{"compound": "interstitial H in non-crystalline In-Ge oxide of metal ratio In:Ge = 5:1", "method": "DFT (r2SCAN)", "remark": "a learned potential made the glass; not checked against measurements; the RPA puts such levels lower in energy; some of its traps are shallow in r2SCAN, and may ionise in a larger cell", "standard deviation over samples of the +1/-1 transition level, between each charge's most stable site [eV]": 0.15}
{"compound": "interstitial H in amorphous In2O3 (in cells of 150 atoms)", "method": "HISS", "remark": "a learned potential made the glass; not checked against measurements; some of its traps are shallow in r2SCAN, and may ionise in a larger cell", "standard deviation over samples of the +1/-1 transition level, between each charge's most stable site [eV]": 0.27}
{"compound": "hydrogen interstitial (H_i) in a-In-Al-Zn-O with In:Al:Zn = 3:1:2", "method": "hybrid DFT (HSE06)", "remark": "a learned potential made the glass; not checked against measurements; the RPA puts such levels lower in energy", "between-sample standard deviation of the +1/-1 thermodynamic transition level, with each charge state at its energetically most favorable site and the -1 state restricted to the hydride [eV]": 0.07}
{"compound": "interstitial H in non-crystalline In-Si oxide of metal ratio In:Si = 14:1", "method": "DD-PBE0", "remark": "a learned potential made the glass; not checked against measurements; some of its traps are shallow in r2SCAN, and may ionise in a larger cell", "standard deviation over samples of the +1/-1 transition level, between each charge's most stable site [eV]": 0.14}